Computed values

AsP3 in Cm | PBE+D3(BJ) | alloy formation energy referenced to the Cmce phases of phosphorus and arsenic: 31.97 meV atom⁻¹